r2SCAN on HSE06 geometries run on low quartz (silica), hafnium-sulfur pair (Hf_Si–S_O), charge +1, spin 1/2, about C1 symmetry, nucleus: O with 1 Si at 1.61 Å and 1 Hf at 1.89 Å, 2.9 Å from the atom with the most spin (remark: in a test radical the isotropic part was over 25% off the all-electron value) finished: isotropic ¹⁷O hyperfine coupling a = -4.60 MHz, axial ¹⁷O hyperfine coupling b (A∥ = a + 2b) = -3.38 MHz
ωB97M-V/C-PCM//B3LYP-D4 run on the aqueous cleavage of the Si-O bond of Si(OH)2F-OSi(OH)3 (a cluster model of SiO2) by F⁻, 6 further explicit waters, etchant at 1 mol/L, associative path (remark: this method missed its lab check) finished: Gibbs energy barrier at 25 °C (largest rise from the reactants or any minimum reached first) = 59.3 kJ/mol, log10 of the Eyring rate per bond in s⁻¹ (25 °C, 1 mol/L of etchant) = 2.4
r2SCAN+rVV10 run on h-BN-like Zn₀.₆₇Mg₀.₃₃O with 4.17% Al and 2.08% compensating vacancies on the cation sublattice, constrained to be planar, zero pressure, one Zn₂₉Mg₁₆Al₂O₄₈ SQS (remark: not checked against measurements) finished: energy relative to the wurtzite phase = 26.1 meV per formula unit
hybrid DFT (HSE06) run on periclase (magnesium oxide), sodium-vacancy pair (Na_Mg–V_Mg), charge -1, spin 1, about C2v symmetry, nucleus: Na with 6 O at 2.21 to 2.25 Å, part of the defect, 2.25 Å from the atom with the most spin (remark: the isotropic part lacks core polarization) finished: isotropic ²³Na hyperfine coupling a = -3.04 MHz, axial ²³Na hyperfine coupling b (A∥ = a + 2b) = -0.75 MHz
PBE0-D3(BJ)/SMD//B3LYP-D4 run on oxidation of the Ga–As bond in the GaAs cluster model GaCl₂(H₂O)-AsH₂ by Br₂ in aqueous solution, stepwise oxidation mechanism, 3 additional explicit waters, etchant concentration 1 mol/L (remark: this method missed its lab check; includes the metal's uptake of water; the metal may hold too few waters) finished: Gibbs energy of the intermediate relative to the separated reactants (with the bond whole and no new group other than water on the metal after the oxidant has split, 25 °C) = -154.1 kJ/mol
r2SCAN on r2SCAN+rVV10 geometries run on pristine molybdenum (110) substrate, C atom (bonded to H, O and 2 C; one of 4 alike) of intact adsorbed Ti(OiPr)4, areal coverage of 0.65 per square nanometer finished: Bader charge of C (ground state) = 0.55 e, Bader charge of C (with the core hole, counting its charge) = -0.58 e, adsorbate's gain of Bader electrons with the core hole (which overstates the charge transfer) = 0.58, range of the initial-state C 1s shifts over the like atoms (highest less lowest) = 0.22 eV
hybrid DFT (HSE06) run on m-hafnium oxide, calcium-niobium pair (Ca_Hf–Nb_Hf), charge 0, spin 1/2, about C1 symmetry, nucleus: O with 3 Hf at 2.04 to 2.19 Å, 2.79 Å from the atom with the most spin (remark: this charge is never the stable one; the sign means little, as η is near 1) finished: quadrupole coupling eQVzz/h of ¹⁷O = 1.38 MHz, field-gradient asymmetry η = 0.98
PBEsol on HSE06 geometries run on monoclinic zirconia, hafnium-nitrogen pair (Hf_Zr–N_O), charge 0, spin 1/2, on the O site with 3 Zr at a mean 2.09 Å, about C1 symmetry, nucleus: Zr with 6 O at 2.04 to 2.27 Å and 1 N at 2.20 Å, 2.2 Å from the atom with the most spin (remark: this charge is never the stable one) finished: quadrupole coupling eQVzz/h of ⁹¹Zr = -28.2 MHz, net spin on the atom (in its Voronoi cell) = -0.007 electrons